Computed values

compound & case & method & calculated widest gap near the Fermi level [eV] & calculated gap between filled and empty levels [eV] \\
\hline
gallium(II) telluride & Te-site Bi (Bi_Te) in a sheet, substitution level 1/18 & PBEsol & 1.263 & 0.000 \\